## Ca4LaO4N [I4/m, no. 87]
HSE06 hybrid DFT results
calculated minimum direct band gap: 1.88 eV
calculated band gap with SOC: 1.87 eV
D_calc: 4.19 g/cm³
ΔE vs. competing phases: 52 meV atom⁻¹

## MgBeHfS4 [Pnma, no. 62]
r2SCAN meta-GGA results
total magnetic moment per atom: 0.0 Bohr magnetons per atom

## In(OH)S [Cmc21, no. 36]
HSE06+D3 results
total magnetic moment per atom: 0.0 Bohr magnetons per atom

## Li6SrHf2Zr2N8 [R-3m, no. 166]
r2SCAN meta-GGA results
D_calc: 6.25 g/cm³
ΔE vs. competing phases: 7 meV atom⁻¹
cohesive energy (E_coh): 5.27 eV per atom

## RuPd4Al4Sn2 [P-3m1, no. 164]
r2SCAN meta-GGA results
total magnetic moment per atom: 0.0 Bohr magnetons per atom

## RhSi(10-11) surface [P63/mmc, no. 194], alternative termination
r2SCAN meta-GGA results
remark: perhaps lowered by a distortion
E_surf: 1.5 J m⁻²

## NaZnAl13Te20 [P1], (01-1) surface
r2SCAN meta-GGA results
E_surf: 0.2 J m⁻²

## LiAl5Sb5I [Pmn21]
r2SCAN+rVV10 results
formation energy from the elements: -0.4 eV per atom